Compound, Space group, Case, Functional, Remark, Substitution energy [eV]
HfSn3S4Se4, P1, "Te substituting for S (site 1 of 3), 1 in 12", r2SCAN+rVV10, doubtful: it includes the strain energy of another functional's geometry, 1.07
Ta2Zr3Ge3, "P63/mcm, hexagonal", "yttrium replacing zirconium, substitution level 1/12", r2SCAN+rVV10, doubtful: it includes the strain energy of another functional's geometry, 0.14
SnPb4S4Se, "C2, monoclinic", "antimony replacing tin, substitution level 1/5", DFT (r2SCAN), "doubtful: the cells may differ in a second way, such as a distortion that only some of them made, so their differences needn't come from the stated change", 0.97
Rb2KTeH, P4/mmm, "Bi substituting for Te, 1 in 8", DFT-PBEsol, -, 2.51
SnHg2SiP4, "I-4, tetragonal", "arsenic replacing phosphorus, substitution level 1/16", hybrid DFT (HSE06), -, 0.05
PbSe2, "I4/mcm, tetragonal", "bismuth replacing selenium, substitution level 1/16", hybrid DFT (HSE06), doubtful: it includes the strain energy of another functional's geometry, 1.25
α-MoB2, -, "zirconium replacing molybdenum, substitution level 1/18", r2SCAN+D3(BJ)+SOC, -, -2.25
ZrY5N6, "C2/m, monoclinic", "oxygen replacing nitrogen (site 1 of 2), substitution level 1/18", SevenNet-0 (machine-learned potential), -, -2.54